First-principles data

Formula; Symmetry; Case; Theory; Result
YCuSi; P63/mmc, no. 194; (10-11) surface plane; r2SCAN; specific surface energy 1.56 J/m^2
Rb2Li2SiO4; P-1, no. 2; -; diffusion Monte Carlo on cohesion (with LDA's fixed nodes); E_coh (DMC) 4.76 eV atom⁻¹
Li6MoN4; P42/nmc; -; r²SCAN+rVV10; "mass density 3.02 g/cm^3; energy above the lowest-energy combination of other phases -226 meV/atom; cohesive energy per atom 4.06 eV atom⁻¹"
SnVO(PO4); P-1; -; r²SCAN+U; calculated min. direct gap 1.17 eV
ordered Ba0.5Sr0.5MoO3; Fm-3m, no. 225; -; r2SCAN; magnetic moment per atom 0.00 μ_B/atom
PdV2O6; C2/c, no. 15; -; HSE06; magnetic moment per atom 0.00 μ_B/atom
ordered MgSn0.5Ge0.5N2; Pc, no. 7; -; r2SCAN; volume per atom 12.8 Å3/atom
orthorhombic perovskite CaVO3; -; transition: Néel; HSE06 fit to orders; "molecular-field Néel point (HSE06 fit to ordered spin states) 162 K; Weiss temperature θ from exchange constants fitted to HSE06 spin-configuration energies -107 K; magnon bandwidth from HSE06 energy mapping 98 meV; spin-wave velocity v_sw from exchange constants fitted to magnetic orders in HSE06 40.4 km/s"